First-principles data

| formula | symmetry | system | functional | remark | result |
|---|---|---|---|---|---|
| Si2GeN4 | P21/m | - | r2SCAN+D3(BJ) | doubtful: it includes the strain energy of another functional's geometry | heat of formation -1.00 eV per atom |
| VReS3Se | P3m1 | - | PBE+D3(BJ) | - | magnetic moment 0.18 μB/atom |
| BeS₂ | Cccm, orthorhombic | biaxially strained by +3% in the (001) plane | SCAN | - | hole effective mass (harmonic mean over directions) 0.337 m0; E(ε) − E(0) 13.15 meV atom⁻¹; mean in-plane normal stress in the tension-positive convention 3.007 GPa |
| Mg₃ZnS₄ | Pm-3m, cubic | biaxially strained by -2.25% in the (001) plane | GGA-PBEsol | - | density 3.366 g/cm3; average distance from each atom to its closest neighbor 2.512 Å; shortest Mg–neighbor distance in the first coordination shell 2.512 Å; longest Mg–neighbour distance in the first coordination sphere 2.605 Å; out-of-plane strain normal to (001) 1.394 % |
| CePd2Ga2 | P4/nmm | -1.5% biaxial strain in the (110) plane | GGA-PBEsol | doubtful: the average over energy may be far from the value at the Fermi level itself, and can even change the other way | electronic density of states near the Fermi level (within about 0.2 eV) 1.597 states/eV per atom |
| BaSr₃F₈ | R-3m, rhombohedral | biaxially strained by +0.5% in the (0001) plane | GGA-PBEsol | - | m_e* 0.50 m0 |
| Co₃PdSi₄ | R3, rhombohedral | - | r²SCAN | - | average volume per atom 11.4 Å^3/atom |
| Sn5GeC4 | Imm2 | - | LDA | - | average volume per atom 17.3 Å^3/atom |